Computed values

DFT (PBEsol) gives the 180° domain wall on (010) in polar orthorhombic (Pca21) HfO2 (with the tetragonal pattern reversed and the polar layers in register, which is locally Pbca, at -1% biaxial strain across the polar axis) (remark: not checked against measurements) a domain wall formation energy per unit area of -49.8 mJ/m², a barrier for the whole wall to move one step, with oxygen staying in its cation tetrahedron of 510.3 mJ/m² and a polarization jump across the domain wall, O kept within its cation tetrahedron of 114.8 μC/cm².